amorphous indium gallium zinc oxide with an atomic ratio of In:Ga:Zn = 3:1:2, In atom (neighbours O at 2.12, 2.12, 2.14, 2.16 and 2.18 Å; nearest metal Zn at 3.00 Å), defect-free, quenched sample 7; HSE06 ΔSCF on r2SCAN geometries (remark: not checked against measurements; a learned potential made the glass); core-level In 3d binding-energy shift (relative to its element's mean in the defect-free film) -0.06 eV
interstitial O at the coincidence interface of tetragonal MoSi2(110) with N-terminated TiN(111), one solute atom per 0.71 nm², matched at 4:9 surface cells, rotated by 0.1°, TiN strained by 0.9% and 0.6%; RPBE (remark: not checked against measurements; an idealized interface, with no sites tried inside the TiN); segregation energy from an interstitial site in bulk MoSi2 (negative if bound) (most stable site) -3.27 eV
*SiCl3N(C(CH3)(NCH3))(CH3) → *Me-amd + *SiCl3 on CoSi2(111) (Si-term.), Me-amd: N,N'-dimethylacetamidinate; RPBE//rev-vdW-DF2 (remark: a lower, chelated state may have been missed; only an estimate, as no saddle converged; the reactant is unbound in this method, so this means little); activation barrier from the adsorbed reactant 0.56 eV
amorphous In-Ga-Zn oxide (In:Ga:Zn = 10:1:1), In atom (bonded to 6 O; 3.98 Å from the defect) at interstitial H (charge -1; as a hydroxyl; nearest metals Zn at 2.5 Å, In at 2.6 Å, In at 2.7 Å, In at 3.4 Å and In at 3.6 Å); HSE06 on r2SCAN geometries (remark: such values missed their lab check, which had only other elements; a learned potential made the glass; it may ionize in a larger cell; metals trap two of the electrons, and in HSE06 such forms are almost never as stable as charge +1; includes a lasting rearrangement of the glass); quadrupole coupling C_Q of ¹¹⁵In -268 MHz